O<sub>6</sub>Ra<sub>2</sub>ReSc [Fm-3m]
functional: r2SCAN meta-GGA
first-neighbor distance r(Re–O): 1.99 angstrom
first-neighbor distance r(Sc–O): 2.15 angstrom
first-neighbor distance r(Ra–O): 2.92 angstrom

Cl<sub>2</sub>I<sub>4</sub>K<sub>2</sub>Zr [C2/m]
functional: r²SCAN+rVV10
first-neighbor distance r(Zr–Cl): 2.44 angstrom
first-neighbor distance r(Zr–I): 2.88 angstrom
first-neighbor distance r(K–Cl): 3.21 angstrom

Cl<sub>8</sub>H<sub>2</sub>KTe [P-1]
functional: r²SCAN+rVV10
first-neighbor distance r(H–Cl): 1.30 angstrom
first-neighbor distance r(Te–Cl): 2.45 angstrom
first-neighbor distance r(K–Cl): 3.09 angstrom

PtSc [Pnma]
functional: r2SCAN meta-GGA
first-neighbor distance r(Sc–Pt): 2.69 angstrom

Au<sub>12</sub>Ge [Im-3]
functional: r2SCAN meta-GGA
first-neighbor distance r(Au–Ge): 2.82 angstrom

Cu<sub>4</sub>IrZr [F-43m]
functional: r2SCAN meta-GGA
shortest Cu–Cu distance: 2.40 angstrom
first-neighbor distance r(Ir–Cu): 2.83 angstrom
first-neighbor distance r(Zr–Cu): 2.83 angstrom

CuInZrS3 [P21/m]
functional: r2SCAN meta-GGA
first-neighbor distance r(Cu–S): 2.30 angstrom
first-neighbor distance r(Zr–S): 2.50 angstrom
first-neighbor distance r(In–S): 3.16 angstrom

C14H15ClN2O2S [P-1]
functional: r²SCAN+rVV10
first-neighbor distance r(H–N): 1.02 angstrom
first-neighbor distance r(C–H): 1.08 angstrom
first-neighbor distance r(C–O): 1.23 angstrom
first-neighbor distance r(C–N): 1.33 angstrom
shortest C–C distance: 1.36 angstrom
first-neighbor distance r(C–S): 1.69 angstrom

Ca<sub>6</sub>PdSi<sub>2</sub> [P-62m]
functional: r2SCAN meta-GGA
first-neighbor distance r(Ca–Si): 2.99 angstrom
first-neighbor distance r(Ca–Pd): 3.05 angstrom

AlAu<sub>2</sub>Sr<sub>2</sub> [Fdd2]
functional: r2SCAN meta-GGA
first-neighbor distance r(Au–Al): 2.61 angstrom
first-neighbor distance r(Sr–Au): 3.22 angstrom

Na2ZrSe2S [C2/m]
functional: r2SCAN meta-GGA
first-neighbor distance r(Zr–S): 2.59 angstrom
first-neighbor distance r(Zr–Se): 2.70 angstrom
first-neighbor distance r(Na–S): 2.83 angstrom
first-neighbor distance r(Na–Se): 2.90 angstrom

HgK<sub>2</sub>O<sub>12</sub>Pu<sub>3</sub> [C2/m]
functional: r2SCAN meta-GGA
first-neighbor distance r(Pu–O): 1.76 angstrom
first-neighbor distance r(Hg–O): 2.26 angstrom
first-neighbor distance r(K–O): 2.63 angstrom

AgBiCa<sub>4</sub> [C2/c]
functional: r2SCAN meta-GGA
first-neighbor distance r(Ca–Ag): 3.07 angstrom
first-neighbor distance r(Ca–Bi): 3.25 angstrom

Sc<sub>4</sub>SrZn<sub>5</sub> [P4/mmm]
functional: r2SCAN meta-GGA
first-neighbor distance r(Sc–Zn): 2.83 angstrom
first-neighbor distance r(Sr–Zn): 3.31 angstrom

CaNa<sub>5</sub>P<sub>4</sub>Ta [Cc]
functional: r2SCAN meta-GGA
first-neighbor distance r(Ta–P): 2.37 angstrom
first-neighbor distance r(Na–P): 2.84 angstrom
first-neighbor distance r(Ca–P): 2.90 angstrom

Hf<sub>4</sub>InSn [Cmmm]
functional: r2SCAN meta-GGA
shortest Hf–Hf distance: 3.08 angstrom
first-neighbor distance r(In–Sn): 3.11 angstrom

Ge<sub>2</sub>Pt<sub>6</sub>Si [P-62m]
functional: r2SCAN meta-GGA
first-neighbor distance r(Pt–Ge): 2.45 angstrom
first-neighbor distance r(Pt–Si): 2.50 angstrom

C<sub>8</sub>H<sub>4</sub>Cl<sub>2</sub>N<sub>2</sub>S<sub>2</sub> [P-1]
functional: r²SCAN+rVV10
first-neighbor distance r(C–H): 1.09 angstrom
first-neighbor distance r(C–N): 1.16 angstrom
shortest C–C distance: 1.36 angstrom
first-neighbor distance r(N–S): 1.62 angstrom
first-neighbor distance r(C–Cl): 1.70 angstrom
first-neighbor distance r(C–S): 1.70 angstrom

Br<sub>2</sub>Cs<sub>6</sub>H<sub>3</sub>I [C2/m]
functional: r²SCAN+rVV10
first-neighbor distance r(Cs–H): 3.17 angstrom
first-neighbor distance r(Cs–Br): 3.58 angstrom
first-neighbor distance r(Cs–I): 3.70 angstrom

CuF<sub>6</sub>KPd [P2]
functional: r2SCAN meta-GGA
first-neighbor distance r(Cu–F): 1.89 angstrom
first-neighbor distance r(Pd–F): 1.94 angstrom
first-neighbor distance r(K–F): 2.55 angstrom

Cs2LiNbTe4 [Fddd]
functional: r²SCAN+rVV10
first-neighbor distance r(Nb–Te): 2.62 angstrom
first-neighbor distance r(Li–Te): 2.74 angstrom
first-neighbor distance r(Cs–Te): 3.87 angstrom

Ba<sub>2</sub>F<sub>11</sub>Ni<sub>2</sub>Rb [I4/mmm]
functional: r²SCAN+U
first-neighbor distance r(Ni–F): 1.82 angstrom
first-neighbor distance r(Ba–F): 2.78 angstrom
first-neighbor distance r(Rb–F): 3.01 angstrom

RuRh2Al8 [Immm]
functional: r2SCAN meta-GGA
first-neighbor distance r(Ru–Al): 2.54 angstrom
first-neighbor distance r(Rh–Al): 2.55 angstrom

CsHfHgTe<sub>3</sub> [P-1]
functional: r²SCAN+rVV10
shortest Hg–Hg distance: 2.69 angstrom
first-neighbor distance r(Hf–Te): 2.79 angstrom
first-neighbor distance r(Cs–Te): 3.68 angstrom